compound	symmetry	system	method	remark	result
Cd5SSeTe3	P1	-	HSE06	-	calculated largest energy gap near the Fermi level 1.184 eV; calculated HOMO-LUMO gap 1.184 eV
Mo2SSe2Te	R3m, rhombohedral	neutral tellurium vacancy, 24-atom simulation cell	HISS	-	calculated largest energy gap near the Fermi level 0.728 eV; calculated HOMO-LUMO gap 0.728 eV
InGa3Al2N6	P31m, trigonal	neutral nitrogen vacancy (next to 2 Al, 1 Ga and 1 In), 36-atom simulation cell	HSE06	-	calculated largest energy gap near the Fermi level 1.992 eV; calculated HOMO-LUMO gap 0.606 eV; total spin magnetic moment of the cell 1 μ_B; max. atomic spin moment ms 0.080 μ_B
Y3Sc2GaN6	Cm, monoclinic	neutral nitrogen vacancy (next to 1 Sc and 5 Y), 36-atom simulation cell	r2SCAN+SOC	-	calculated largest energy gap near the Fermi level 1.009 eV; calculated HOMO-LUMO gap 0.000 eV
Ga3Al5P6As2	Pm	neutral As-on-P antisite (site 1 of 6), 32-atom cell	DD-r2SCANH	-	calculated largest energy gap near the Fermi level 2.167 eV; calculated HOMO-LUMO gap 2.167 eV
Mg3Cd3Se2Te4	P3m1, trigonal	-	PBEsol	-	calculated largest energy gap near the Fermi level 0.897 eV; calculated HOMO-LUMO gap 0.897 eV
BaCaZnP2	Cmc21, orthorhombic	lutetium on the calcium site, site fraction 1/12	HSE06	-	calculated largest energy gap near the Fermi level 1.100 eV; calculated HOMO-LUMO gap 0.000 eV
Ga5Al3N7P	Cm	Mn substituting for Al (site 2 of 3), 1 in 6	DD-PBE0	doubtful: the moment doesn't fit the electron count, so bands are partly filled on this k-mesh	calculated largest energy gap near the Fermi level 0.976 eV; calculated HOMO-LUMO gap 0.000 eV; total spin magnetic moment of the cell 5 μ_B; max. atomic spin moment ms 4.350 μ_B
LaScBi2O6	R3, rhombohedral	silicon on the bismuth site (site 2 of 2), site fraction 1/6	r2SCAN	doubtful: the cells may differ in a second way, such as a distortion that only some of them made, so their differences needn't come from the stated change	calculated largest energy gap near the Fermi level 1.475 eV; calculated HOMO-LUMO gap 0.000 eV
ZnCrAlS4	Imma	-	HISS	-	calculated largest energy gap near the Fermi level 2.680 eV; calculated HOMO-LUMO gap 2.680 eV; max. atomic spin moment ms 2.978 μ_B
ZrTiS4	-	hafnium on the zirconium site in a sheet, site fraction 1/6	HSE06	-	calculated largest energy gap near the Fermi level 1.308 eV; calculated HOMO-LUMO gap 1.308 eV
Y2CI2	-	sheet	HSE06	-	calculated largest energy gap near the Fermi level 1.224 eV; calculated HOMO-LUMO gap 1.224 eV
layered hexagonal MgMoN2	-	gallium on the molybdenum site, x_Ga = 25%	LDA	doubtful: the cells may differ in a second way, such as a distortion that only some of them made, so their differences needn't come from the stated change	calculated largest energy gap near the Fermi level 0.509 eV
FrNbOBr4	C2, monoclinic	-	r2SCAN	-	calculated largest energy gap near the Fermi level 2.150 eV; calculated HOMO-LUMO gap 2.150 eV
InGa3AsSb3	Pm, monoclinic	phosphorus on the antimony site (site 2 of 3), site fraction 1/12	LC-ωPBE	doubtful	calculated largest energy gap near the Fermi level 4.148 eV; calculated HOMO-LUMO gap 4.148 eV
In3Ga3Al2N8	Pm	neutral N vacancy (site 2 of 8), 32-atom cell	HSE06	-	calculated largest energy gap near the Fermi level 2.090 eV; calculated HOMO-LUMO gap 0.000 eV